DFT results

[RPBE] H at the Σ3 (112)[11̄0] symmetric tilt grain boundary of bcc Mo, one segregated atom for every 0.73 nm² of boundary (remark: the same calculation in r2SCAN missed its lab check): ΔE_seg for the lowest-energy segregation site, bulk Mo interstitial reference (negative = attractive) = -0.52 eV
[r²SCAN] N at the Mo/TiN coincidence phase boundary, (110) plane of Mo against the Ti-terminated (111) plane of TiN, 1 solute per 0.98 nm², 14:13 surface unit cell match, twist angle 0.8°, TiN strain 0.2% and -2.7% (remark: not checked against measurements; an idealized interface, with no sites tried inside the TiN): ΔE_seg for the lowest-energy segregation site, bulk Mo interstitial reference (negative = attractive) = -2.86 eV
[r²SCAN] carbon segregated at the Mo(110)∥Si-terminated 3C-SiC(111) coincidence interface, energetically preferred interstitial site, solute coverage of one atom per 0.84 nm², surface unit cells matched 6:5, relative rotation 19.5°, 2.3% and 0.2% strain on SiC (remark: not checked against measurements; an idealized interface, with no sites tried inside the SiC): ΔE_seg from a bulk Mo interstitial site (negative = attractive) = -1.55 eV
[r²SCAN] B at the coincidence interface of Mo(110) with bcc Ta(110), most stable interstitial site, one solute atom per 0.63 nm², matched at 9:8 surface cells, rotated by 19.5°, Ta strained by 1.1% and 1.1% (remark: not checked against measurements; an idealized interface, with no sites tried inside the Ta; an atom of the conductor has entered the other material): ΔE_seg from a bulk Mo interstitial site (negative = attractive) = -0.90 eV